Relaxed structures from a DFT study of these cases:
- Mo(CO)6 adsorbed on a full inhibitor layer of (dimethylamino)dimethyl(octyl)silane (bound by SiMe2(nOct)(NMe2) + H* → SiC10H23* + C2H7N; 2.8 per nm²) on amorphous SiO2 with 4.1 OH per nm²
- the reaction Mo(CO)6 → Mo(CO)5* + CO at a full inhibitor layer of (dimethylamino)dimethyl(octyl)silane (bound by SiMe2(nOct)(NMe2) + H* → SiC10H23* + C2H7N; 2.8 per nm²) on amorphous SiO2 with 4.1 OH per nm²
- Mo(CO)6 adsorbed on a full inhibitor layer of (dimethylamino)dimethyl(octyl)silane (bound by SiMe2(nOct)(NMe2) + H* → SiC10H23* + C2H7N; 2.8 per nm²), less one molecule per cell, on amorphous SiO2 with 4.1 OH per nm²
- the reaction Mo(CO)6 → Mo(CO)5* + CO at a full inhibitor layer of (dimethylamino)dimethyl(octyl)silane (bound by SiMe2(nOct)(NMe2) + H* → SiC10H23* + C2H7N; 2.8 per nm²), less one molecule per cell, on amorphous SiO2 with 4.1 OH per nm²

They can include metastable forms and reference structures, such as a clean host or a free molecule. Learned potentials proposed many of the starting structures, and made any amorphous part.

A slab (C36H78MoO66Si32), relaxed in r2SCAN+rVV10 with the first 34 atoms held:
213
Lattice="12.0481 0 0 -0.1842 12.0409 0 0 0 32.5" pbc="T T F"
H 6.495 8.504 6
H 1.397 2.37 6.221
H 5.891 4.253 6.189
H 11.44 11.547 6.236
O 0.269 11.591 6.618
O 0.771 2.226 6.933
O 8.161 3.645 7.092
H 10.633 4.226 7.212
Si 6.606 3.958 7.436
Si 6.571 8.685 7.449
Si 0.771 0.764 7.654
O 7.192 10.182 7.744
H 2.94 4.14 7.884
Si 9.444 3.98 8.027
O 5.941 2.668 8.148
O 7.549 7.546 8.092
O 5.076 8.57 8.086
O 2.237 0.405 8.21
O 6.488 5.182 8.481
O 9.145 0.083 8.704
O 11.695 0.874 8.784
O 9.067 5.368 8.81
O 3.884 10.753 8.875
O 9.703 2.679 8.951
Si 7.654 6.183 8.968
Si 7.948 10.878 9.001
Si 3.326 0.06 9.347
Si 10.2 1.178 9.301
Si 4.285 9.267 9.312
O 8.806 9.659 9.647
O 2.968 8.441 9.835
O 6.863 11.426 10.101
O 5.329 9.28 10.562
O 2.308 11.819 10.685
Si 3.015 4.299 9.334
O 3.033 5.895 9.474
O 4.474 1.16 9.659
Si 5.367 2.512 9.668
O 4.379 3.738 9.992
O 1.795 3.621 10.163
O 7.298 6.468 10.512
Si 2.859 7.026 10.581
O 6.533 2.621 10.804
O 10.346 1.088 10.903
Si 9.178 9.466 11.216
O 1.414 6.803 11.284
O 10.667 10 11.447
O 11.723 3.263 11.566
O 4.128 7.045 11.605
Si 1.289 3.323 11.676
Si 7.094 11.495 11.707
O 9.048 3.158 11.782
O 8.999 7.958 11.751
Si 10.456 2.338 11.941
Si 4.973 8.412 11.924
O 7.966 0.858 12.042
Si 7.609 2.43 12.008
Si 7.658 7.065 11.961
Si 1.993 0.305 12.125
O 8.148 10.344 12.107
O 1.97 1.938 12.213
O 0.294 11.852 12.299
O 6.408 7.958 12.521
O 1.659 4.587 12.66
Si 1.137 6.132 12.736
Si 11.43 10.608 12.73
O 5.845 11.36 12.728
O 3.983 9.289 12.853
O 7.953 5.886 13.007
O 0.325 9.386 13.215
O 11.646 6.2 13.264
O 2.705 11.625 13.268
O 10.762 1.785 13.423
O 7.097 2.766 13.509
O 1.896 7.161 13.761
O 10.357 11.189 13.814
Si 3.35 10.3 13.955
H 4.868 4.482 14.117
Si 1.125 8.505 14.308
H 7.886 10.242 14.328
Si 5.93 11.33 14.385
Si 10.305 0.643 14.473
Si 8.521 5.625 14.5
O 9.29 4.189 14.563
H 4.596 7.464 14.558
O 8.753 0.954 14.79
Si 11.22 6.574 14.81
Si 7.41 1.876 14.863
O 9.617 6.788 14.867
O 2.267 9.495 14.875
O 7.101 10.332 14.878
O 4.525 10.767 14.94
O 6.222 0.781 14.97
H 10.152 4.174 15.001
C 4.65 4.542 15.187
H 3.599 4.836 15.281
O -0.04 7.927 15.292
H 5.92 8.257 15.434
C 5.123 7.516 15.511
H 4.769 3.545 15.615
O 7.315 5.595 15.553
O 11.648 5.329 15.743
O 11.183 0.702 15.816
Si 5.717 5.828 16.005
H 7.578 3.693 16.128
O 7.344 2.759 16.208
H 4.403 7.882 16.25
H 9.917 9.771 16.381
H 2.133 0.419 16.543
H 0.656 2.72 16.796
H 2.09 3.748 16.77
H 0.772 10.268 16.803
H 8.684 10.914 16.926
C 9.681 10.521 17.142
H 1.862 6.709 17.194
Si 10.979 11.855 17.235
H 4.671 0.871 17.349
C 1.153 3.553 17.298
Si 0.074 5.061 17.329
H 3.449 10.658 17.352
C 0.602 11.075 17.522
C 1.791 12.036 17.542
H 0.41 7.449 17.824
H 9.965 3.983 17.879
C 5.752 5.703 17.858
C 1.036 6.552 17.903
H 7.602 6.785 18.093
H 9.628 10.003 18.105
C 3.088 11.418 18.054
H 1.736 0.848 18.189
H 6.133 4.72 18.162
H 4.721 5.749 18.23
H 6.181 7.797 18.208
C 4.348 0.43 18.3
H 1.411 3.228 18.311
C 10.552 4.807 18.296
H 9.932 5.708 18.265
H 9.78 1.487 18.387
H 5.965 11.28 18.44
C 6.585 6.818 18.498
H 0.526 10.579 18.502
C 10.745 1.014 18.592
H 11.489 1.806 18.695
H 6.799 1.656 18.754
H 3.897 1.251 18.874
H 3.305 7.715 19.005
H 2.878 10.898 18.995
C 5.375 11.958 19.071
H 10.746 4.574 19.345
C 1.598 6.45 19.323
H 9.105 7.859 19.326
H 2.204 5.541 19.427
H 1.864 8.572 19.5
H 10.662 0.505 19.556
C 6.439 1.047 19.593
C 2.446 7.661 19.687
H 11.397 8.825 19.795
H 8.107 12.019 19.811
H 5.028 11.357 19.923
H 0.774 6.354 20.04
C 6.631 6.743 20.021
H 5.817 1.715 20.205
O 4.357 4.067 20.152
H 8.74 2.433 20.315
H 7.067 5.783 20.324
H 7.014 8.845 20.301
C 7.617 0.577 20.435
H 5.602 6.743 20.398
C 8.909 7.837 20.405
C 7.409 7.887 20.664
H 4.649 8.904 20.695
H 9.311 9.936 20.662
H 9.306 6.879 20.766
C 11.175 8.876 20.869
O 2.351 0.237 21.068
C 8.377 1.733 21.072
C 3.811 3.674 21.074
C 2.946 7.671 21.124
C 9.669 8.979 21.063
H 11.639 10.986 21.059
H 3.242 9.795 21.222
H 7.069 11.945 21.221
H 3.513 6.752 21.324
H 11.525 7.927 21.293
C 3.82 8.883 21.414
H 0.967 9.928 21.358
C -0.11 10.03 21.499
H 9.24 1.388 21.646
O 0.068 4.05 21.604
C 2.531 1.191 21.667
H 7.241 7.881 21.748
H 7.728 2.291 21.752
H 2.091 7.657 21.813
C 1.062 3.654 22.005
H 9.442 9 22.137
H 6.065 10.163 22.338
H 11.744 10.087 22.574
Mo 2.846 2.924 22.713
C 4.38 8.932 22.827
H 4.656 11.062 22.857
H 4.97 8.027 23.02
C 5.247 10.162 23.067
C 4.643 2.182 23.388
H 3.556 8.915 23.552
O 5.644 1.769 23.746
C 3.166 4.688 23.727
C 1.883 2.123 24.347
O 3.338 5.67 24.283
C 5.816 10.233 24.476
H 6.439 11.118 24.614
H 6.429 9.355 24.692
O 1.353 1.669 25.25
H 5.017 10.267 25.221

A slab (C36H78MoO66Si32), relaxed in r2SCAN+rVV10 with the first 34 atoms held:
213
Lattice="12.0481 0 0 -0.1842 12.0409 0 0 0 32.5" pbc="T T F"
H 6.495 8.504 6
H 1.397 2.37 6.221
H 5.891 4.253 6.189
H 11.44 11.547 6.236
O 0.269 11.591 6.618
O 0.771 2.226 6.933
O 8.161 3.645 7.092
H 10.633 4.226 7.212
Si 6.606 3.958 7.436
Si 6.571 8.685 7.449
Si 0.771 0.764 7.654
O 7.192 10.182 7.744
H 2.94 4.14 7.884
Si 9.444 3.98 8.027
O 5.941 2.668 8.148
O 7.549 7.546 8.092
O 5.076 8.57 8.086
O 2.237 0.405 8.21
O 6.488 5.182 8.481
O 9.145 0.083 8.704
O 11.695 0.874 8.784
O 9.067 5.368 8.81
O 3.884 10.753 8.875
O 9.703 2.679 8.951
Si 7.654 6.183 8.968
Si 7.948 10.878 9.001
Si 3.326 0.06 9.347
Si 10.2 1.178 9.301
Si 4.285 9.267 9.312
O 8.806 9.659 9.647
O 2.968 8.441 9.835
O 6.863 11.426 10.101
O 5.329 9.28 10.562
O 2.308 11.819 10.685
Si 3.018 4.296 9.332
O 3.046 5.893 9.457
O 4.475 1.159 9.659
Si 5.369 2.51 9.668
O 4.38 3.734 9.994
O 1.797 3.623 10.162
O 7.302 6.461 10.516
Si 2.865 7.02 10.567
O 6.541 2.619 10.795
O 10.345 1.091 10.905
Si 9.172 9.466 11.218
O 1.416 6.791 11.257
O 10.659 10.003 11.457
O 11.725 3.261 11.566
O 4.131 7.038 11.593
Si 1.29 3.322 11.674
Si 7.09 11.499 11.707
O 9.049 3.161 11.8
O 8.994 7.958 11.752
Si 10.456 2.338 11.945
Si 4.973 8.403 11.92
O 7.967 0.859 12.043
Si 7.607 2.432 12.009
Si 7.658 7.057 11.967
Si 1.988 0.302 12.124
O 8.137 10.34 12.108
O 1.968 1.935 12.212
O 0.29 11.85 12.304
O 6.403 7.947 12.526
O 1.661 4.587 12.655
Si 1.143 6.133 12.713
Si 11.416 10.615 12.741
O 5.836 11.37 12.721
O 3.994 9.273 12.865
O 7.96 5.89 13.025
O 11.649 6.215 13.229
O 0.297 9.39 13.246
O 2.701 11.615 13.261
O 10.759 1.799 13.435
O 7.072 2.77 13.499
O 1.904 7.168 13.729
O 10.338 11.209 13.813
H 4.788 5.05 14.039
Si 3.351 10.295 13.95
Si 1.13 8.496 14.306
H 7.857 10.224 14.283
Si 5.92 11.342 14.378
Si 10.283 0.658 14.481
Si 8.485 5.698 14.547
O 9.172 4.223 14.719
O 8.735 0.992 14.793
Si 11.236 6.559 14.784
Si 7.376 1.891 14.861
O 9.645 6.813 14.851
H 5.186 8.051 14.877
O 2.271 9.486 14.869
O 7.104 10.36 14.867
O 4.518 10.777 14.935
O 6.196 0.793 14.966
H 10.092 4.21 15.021
C 4.612 4.901 15.109
H 4.761 3.842 15.332
H 3.563 5.149 15.297
O -0.003 7.885 15.305
O 7.292 5.825 15.59
O 11.645 5.27 15.664
O 11.147 0.702 15.836
C 5.224 7.773 15.93
Si 5.721 5.998 16.121
O 7.265 2.779 16.201
H 7.785 3.59 16.186
H 9.92 9.774 16.256
H 4.231 7.946 16.356
H 5.923 8.457 16.415
H 2.074 3.595 16.465
H 2.145 0.342 16.602
H 0.643 2.566 16.59
H 0.702 10.213 16.708
H 8.663 10.843 16.883
C 1.183 3.389 17.064
H 1.887 6.574 17.097
C 9.67 10.463 17.068
Si 0.12 4.9 17.212
H 3.345 10.417 17.174
Si 10.954 11.804 17.225
H 4.642 0.64 17.429
C 0.56 10.981 17.475
C 1.797 11.874 17.559
H 10.037 3.78 17.761
C 1.106 6.352 17.839
C 5.779 5.546 17.928
H 0.468 7.244 17.865
H 6.063 10.975 17.909
H 1.522 3.045 18.046
H 6.153 4.52 18.023
H 9.638 9.875 17.991
C 3.059 11.119 17.963
C 10.613 4.605 18.192
H 9.981 5.498 18.18
C 4.403 0.007 18.291
H 1.807 0.631 18.293
H 4.759 5.527 18.334
H 7.629 6.603 18.263
H 0.458 10.422 18.419
H 9.773 1.357 18.544
C 10.766 0.911 18.643
H 11.494 1.724 18.701
C 6.649 6.506 18.746
H 6.209 7.512 18.728
H 2.837 10.512 18.849
C 5.471 11.315 18.769
H 3.371 7.537 18.918
H 4.074 0.692 19.083
H 6.79 1.06 19.207
H 10.814 4.352 19.234
H 2.408 5.271 19.198
C 1.754 6.153 19.211
H 5.171 10.407 19.308
H 8.284 11.327 19.354
H 10.792 0.37 19.592
C 2.561 7.37 19.641
H 9.153 7.523 19.575
H 1.922 8.259 19.581
C 6.517 0.118 19.7
O 4.652 3.305 19.913
H 0.981 5.948 19.96
H 11.425 8.557 20.054
H 7.329 5.099 20.227
C 6.835 6.078 20.199
C 7.587 11.447 20.188
H 7.319 10.431 20.502
H 5.907 0.398 20.571
H 5.846 5.933 20.648
C 9.085 7.228 20.629
H 9.582 6.253 20.707
H 4.852 8.505 20.652
C 4.048 3.021 20.837
C 7.625 7.079 21.038
C 3.146 7.268 21.041
H 7.135 8.059 20.982
H 8.713 1.157 21.058
H 3.729 6.341 21.131
C 11.317 8.334 21.124
O 2.147 11.712 21.065
O 0.272 3.616 21.239
H 3.451 9.384 21.222
C 8.449 0.134 21.341
H 11.774 7.348 21.273
H 9.374 9.235 21.344
C 4.028 8.463 21.375
C 9.837 8.249 21.471
C 2.57 0.662 21.579
C 1.245 3.211 21.681
H 1.078 9.394 21.701
H 9.181 11.673 21.661
H 2.333 7.189 21.775
H 11.663 10.374 21.768
C 0.015 9.373 21.946
H 7.586 6.782 22.093
H 7.784 0.191 22.206
H 6.185 9.836 22.326
Mo 2.969 2.453 22.491
H 9.73 7.998 22.534
C 4.6 8.459 22.784
H 5.236 7.576 22.921
H -0.079 9.165 23.015
H 4.751 10.591 22.984
C 5.405 9.717 23.087
C 4.688 1.687 23.323
C 3.338 4.258 23.41
H 3.786 8.362 23.513
O 5.641 1.27 23.791
O 3.541 5.251 23.934
C 1.906 1.833 24.136
C 6.041 9.706 24.469
H 6.729 8.863 24.571
H 6.604 10.621 24.661
O 1.313 1.478 25.044
H 5.283 9.609 25.25

A slab (C30H78O60Si32), relaxed in r2SCAN+rVV10 with the first 34 atoms held:
200
Lattice="12.0481 0 0 -0.1842 12.0409 0 0 0 32.5" pbc="T T F"
H 6.495 8.504 6
H 1.397 2.37 6.221
H 5.891 4.253 6.189
H 11.44 11.547 6.236
O 0.269 11.591 6.618
O 0.771 2.226 6.933
O 8.161 3.645 7.092
H 10.633 4.226 7.212
Si 6.606 3.958 7.436
Si 6.571 8.685 7.449
Si 0.771 0.764 7.654
O 7.192 10.182 7.744
H 2.94 4.14 7.884
Si 9.444 3.98 8.027
O 5.941 2.668 8.148
O 7.549 7.546 8.092
O 5.076 8.57 8.086
O 2.237 0.405 8.21
O 6.488 5.182 8.481
O 9.145 0.083 8.704
O 11.695 0.874 8.784
O 9.067 5.368 8.81
O 3.884 10.753 8.875
O 9.703 2.679 8.951
Si 7.654 6.183 8.968
Si 7.948 10.878 9.001
Si 3.326 0.06 9.347
Si 10.2 1.178 9.301
Si 4.285 9.267 9.312
O 8.806 9.659 9.647
O 2.968 8.441 9.835
O 6.863 11.426 10.101
O 5.329 9.28 10.562
O 2.308 11.819 10.685
Si 3.017 4.3 9.333
O 3.037 5.896 9.473
O 4.475 1.16 9.66
Si 5.367 2.512 9.668
O 4.38 3.738 9.992
O 1.797 3.625 10.164
O 7.299 6.466 10.514
Si 2.861 7.026 10.58
O 6.536 2.624 10.8
O 10.347 1.091 10.903
Si 9.177 9.465 11.216
O 1.416 6.803 11.282
O 10.668 9.997 11.44
O 11.726 3.267 11.564
O 4.128 7.047 11.605
Si 1.291 3.326 11.677
Si 7.095 11.497 11.707
O 9.052 3.163 11.79
O 8.996 7.958 11.752
Si 10.459 2.341 11.938
Si 4.974 8.411 11.926
O 7.969 0.86 12.032
Si 7.612 2.433 12.003
Si 7.656 7.061 11.964
Si 1.994 0.308 12.124
O 8.148 10.344 12.108
O 1.973 1.941 12.213
O 0.293 11.858 12.291
O 6.407 7.955 12.526
O 1.659 4.589 12.663
Si 1.14 6.134 12.736
Si 11.434 10.609 12.718
O 5.848 11.366 12.73
O 3.991 9.286 12.866
O 7.954 5.885 13.013
O 0.338 9.393 13.199
O 11.647 6.207 13.26
O 2.704 11.626 13.266
O 10.764 1.792 13.422
O 7.092 2.762 13.503
O 1.898 7.165 13.76
O 10.359 11.188 13.8
Si 3.352 10.303 13.958
H 4.882 4.477 14.328
Si 1.13 8.513 14.301
H 7.864 10.213 14.311
Si 5.927 11.333 14.388
Si 10.304 0.64 14.46
Si 8.496 5.677 14.526
O 9.233 4.223 14.664
H 4.686 7.555 14.732
O 8.75 0.95 14.77
Si 11.215 6.597 14.8
O 9.618 6.828 14.845
Si 7.408 1.871 14.854
O 2.267 9.501 14.877
O 7.097 10.335 14.88
O 4.521 10.777 14.945
O 6.217 0.784 14.976
H 10.129 4.224 15.03
O -0.04 7.947 15.281
C 4.657 4.578 15.394
H 3.611 4.89 15.47
O 7.299 5.727 15.573
O 11.624 5.355 15.744
C 5.094 7.557 15.745
O 11.177 0.695 15.805
H 5.856 8.336 15.804
H 4.764 3.595 15.856
H 7.817 3.599 16.144
O 7.346 2.76 16.197
Si 5.748 5.871 16.168
H 9.988 9.72 16.316
H 2.149 0.369 16.432
H 4.275 7.835 16.415
H 2.063 3.694 16.642
H 0.594 2.729 16.775
H 0.802 10.264 16.831
H 8.711 10.821 16.85
H 1.912 6.718 17.047
C 9.716 10.456 17.078
H 4.67 0.92 17.225
C 1.155 3.549 17.23
Si 10.972 11.826 17.209
Si 0.127 5.087 17.305
C 1.959 0.059 17.467
H 3.454 10.734 17.547
C 0.616 11.102 17.51
C 1.14 6.568 17.817
H 0.513 7.466 17.777
H 1.669 0.972 17.998
H 10.066 3.997 17.974
C 5.951 5.685 18.014
H 9.663 9.929 18.036
H 7.751 6.875 18.084
C 3.063 11.592 18.106
C 4.303 0.645 18.221
H 1.459 3.233 18.231
H 6.411 4.71 18.226
H 9.702 1.423 18.312
C 10.65 4.844 18.346
H 10.01 5.73 18.323
H 6.297 7.777 18.442
H 6.823 1.849 18.512
H 4.963 5.66 18.494
H 0.567 10.656 18.513
C 10.663 0.963 18.563
H 3.822 1.546 18.628
C 6.795 6.814 18.616
H 11.389 1.766 18.706
H 3.479 7.757 18.743
H 5.881 11.516 18.673
C 5.474 0.282 19.126
H 2.824 11.224 19.112
C 1.81 6.48 19.191
H 2.433 5.579 19.257
H 9.416 7.898 19.282
H 2.067 8.609 19.323
C 6.371 1.474 19.437
H 10.891 4.636 19.392
H 10.538 0.449 19.519
C 2.668 7.706 19.482
H 11.695 8.973 19.651
H 5.747 2.292 19.821
H 8.716 2.864 19.945
H 1.046 6.378 19.971
H 8.121 0.39 20.062
C 7.044 6.659 20.113
H 4.898 11.919 20.068
H 7.582 5.72 20.297
H 4.938 8.964 20.33
C 9.292 7.869 20.371
H 7.341 8.766 20.43
C 7.46 1.17 20.458
H 6.075 6.558 20.615
H 9.588 9.992 20.583
H 9.774 6.942 20.708
C 7.814 7.823 20.733
C 11.516 9.038 20.731
C 8.271 2.404 20.83
C 3.264 7.733 20.882
H 11.875 11.175 20.874
C 10.015 9.062 20.983
H 3.579 9.858 20.967
H 3.834 6.812 21.056
C 4.164 8.941 21.108
H 1.271 10.193 21.117
H -0.115 8.119 21.158
H 7.634 3.155 21.303
C 0.197 10.243 21.308
H 7.002 0.748 21.36
H 9.081 2.167 21.523
H 2.456 7.734 21.625
H 7.728 7.779 21.825
H 6.389 10.314 21.864
H 9.828 9.087 22.064
H 0.053 10.304 22.389
C 4.827 8.973 22.477
H 5.451 8.079 22.599
H 5.038 11.105 22.642
C 5.68 10.217 22.693
H 4.061 8.917 23.26
C 6.438 10.202 24.012
H 7.111 9.342 24.063
H 7.04 11.103 24.141
H 5.752 10.134 24.86

A slab (C30H78O60Si32), relaxed in r2SCAN+rVV10 with the first 34 atoms held:
200
Lattice="12.0481 0 0 -0.1842 12.0409 0 0 0 32.5" pbc="T T F"
H 6.495 8.504 6
H 1.397 2.37 6.221
H 5.891 4.253 6.189
H 11.44 11.547 6.236
O 0.269 11.591 6.618
O 0.771 2.226 6.933
O 8.161 3.645 7.092
H 10.633 4.226 7.212
Si 6.606 3.958 7.436
Si 6.571 8.685 7.449
Si 0.771 0.764 7.654
O 7.192 10.182 7.744
H 2.94 4.14 7.884
Si 9.444 3.98 8.027
O 5.941 2.668 8.148
O 7.549 7.546 8.092
O 5.076 8.57 8.086
O 2.237 0.405 8.21
O 6.488 5.182 8.481
O 9.145 0.083 8.704
O 11.695 0.874 8.784
O 9.067 5.368 8.81
O 3.884 10.753 8.875
O 9.703 2.679 8.951
Si 7.654 6.183 8.968
Si 7.948 10.878 9.001
Si 3.326 0.06 9.347
Si 10.2 1.178 9.301
Si 4.285 9.267 9.312
O 8.806 9.659 9.647
O 2.968 8.441 9.835
O 6.863 11.426 10.101
O 5.329 9.28 10.562
O 2.308 11.819 10.685
Si 3.01 4.299 9.332
O 3.022 5.894 9.464
O 4.472 1.162 9.66
Si 5.363 2.516 9.665
O 4.375 3.741 9.989
O 1.796 3.616 10.164
O 7.306 6.463 10.515
Si 2.858 7.023 10.575
O 6.536 2.638 10.789
O 10.346 1.098 10.905
Si 9.176 9.475 11.219
O 1.413 6.799 11.278
O 10.664 10.006 11.468
O 11.724 3.27 11.564
O 4.133 7.035 11.59
Si 1.29 3.319 11.677
O 8.998 7.968 11.75
Si 7.092 11.508 11.705
O 9.044 3.176 11.794
Si 10.451 2.352 11.937
Si 4.981 8.396 11.92
O 7.961 0.875 12.018
Si 7.6 2.447 11.998
Si 7.669 7.059 11.964
Si 1.995 0.298 12.128
O 8.146 10.357 12.109
O 1.967 1.932 12.218
O 0.299 11.844 12.312
O 6.41 7.94 12.527
O 1.662 4.584 12.661
Si 1.143 6.131 12.733
O 5.84 11.379 12.722
Si 11.422 10.614 12.755
O 4.004 9.263 12.87
O 8.002 5.889 13.008
O 11.656 6.202 13.274
O 0.289 9.386 13.277
O 2.708 11.605 13.264
O 10.747 1.818 13.429
O 7.058 2.779 13.488
O 1.907 7.162 13.749
O 10.354 11.223 13.827
Si 3.36 10.282 13.954
Si 1.136 8.492 14.329
H 7.881 10.278 14.306
Si 5.916 11.349 14.379
Si 10.256 0.677 14.465
Si 8.483 5.716 14.545
O 8.691 0.959 14.718
Si 7.356 1.885 14.84
O 9.165 4.242 14.759
Si 11.237 6.565 14.825
O 9.644 6.827 14.869
O 2.288 9.473 14.877
O 7.107 10.377 14.871
O 4.526 10.762 14.939
O 6.162 0.805 14.965
H 10.082 4.236 15.073
H 4.89 7.801 15.159
H 4.273 4.891 15.326
O 0.012 7.883 15.341
O 7.241 5.85 15.518
O 11.609 5.289 15.737
O 11.058 0.785 15.85
H 2.055 3.559 15.947
H 7.908 3.531 16.137
H 10.002 9.772 16.082
O 7.324 2.764 16.19
C 5.311 7.818 16.169
H 6.077 8.595 16.187
H 1.155 11.411 16.243
C 4.693 4.84 16.335
H 0.685 2.521 16.364
H 5.091 3.836 16.491
Si 5.995 6.142 16.57
C 1.328 3.326 16.729
H 4.508 8.119 16.847
H 8.726 10.762 16.799
C 9.749 10.405 16.936
H 3.876 4.998 17.043
H 2.097 6.488 17.041
H 0.627 10.009 17.138
Si 0.309 4.816 17.158
C 0.676 11.104 17.182
Si 10.981 11.783 17.157
H 3.426 11.416 17.266
H 1.884 2.95 17.591
H 8.671 6.871 17.666
C 1.347 6.234 17.802
H 9.761 9.763 17.82
H 10.338 3.611 17.913
H 0.721 7.129 17.906
H 2.993 9.923 18.067
C 3.003 11.014 18.193
C 10.968 4.404 18.325
C 6.763 6.061 18.274
H 7.576 8.071 18.3
H 5.75 11.366 18.264
H 1.776 0.567 18.445
H 7.114 5.034 18.441
C 1.574 11.516 18.35
H 10.34 5.282 18.488
C 7.925 7.042 18.454
H 9.78 1.165 18.633
C 10.784 0.735 18.683
H 11.497 1.551 18.817
H 3.766 7.155 18.765
H 5.996 6.24 19.037
H 2.574 4.968 19.07
C 2.042 5.926 19.134
H 10.545 7.528 19.058
H 5.369 9.848 19.053
C 5.343 10.937 19.188
H 11.325 4.064 19.3
H 1.156 11.14 19.293
H 8.095 11.134 19.314
C 3.9 11.387 19.363
H 4.06 0.434 19.506
H 10.833 0.104 19.574
C 3.038 6.998 19.569
H 2.519 7.957 19.693
H 9.592 8.857 19.675
C 8.617 6.951 19.811
H 1.289 5.796 19.922
C 9.868 7.816 19.874
H 8.878 5.906 20.02
H 7.602 9.697 20.182
H 0.441 8.306 20.295
C 7.648 10.79 20.254
H 3.496 10.951 20.287
C 6.228 11.325 20.365
H 6.438 0.377 20.456
H 5.433 7.967 20.488
H 7.917 7.249 20.601
H 4.317 5.697 20.702
C 3.776 6.64 20.852
H 11.594 9.665 20.941
C 11.881 8.625 21.149
C 10.625 7.762 21.192
C 4.756 7.711 21.313
H 5.779 10.952 21.294
H 10.902 6.724 21.42
H 9.525 10.746 21.361
C 8.53 11.195 21.426
H 8.841 0.238 21.463
H 4.208 8.633 21.546
H 3.05 6.446 21.651
H 9.961 8.09 22.001
H 7.153 8.701 22.157
H 1.609 9.14 22.239
H 6.156 6.385 22.257
C 0.681 8.586 22.416
H 8.089 10.881 22.376
C 5.584 7.284 22.518
H 0.978 7.55 22.619
C 6.543 8.364 23.002
H 4.918 6.991 23.339
H 5.969 9.239 23.326
H 11.686 10.186 23.44
C -0.026 9.165 23.637
H 8.063 7.045 23.807
H 11.146 8.576 23.911
C 7.455 7.895 24.127
H 8.134 8.687 24.45
H 0.636 9.192 24.504
H 6.876 7.577 24.997
